Computed values

| Compound | Space group | Theory | Result |
|---|---|---|---|
| chalcopyrite MgSiP2 | I-42d | DD-RSH-CAM | calculated difference between the lowest direct and fundamental band gaps (E_dir − E_g) in DD-RSH-CAM 0.00 eV |
| Rb2PoI6 | I4/m, no. 87 | r²SCAN+rVV10 | ρ_calc 4.82 g cm⁻³; decomposition energy (negative if stable) -58 meV/atom; cohesive energy of the solid 2.37 eV per atom |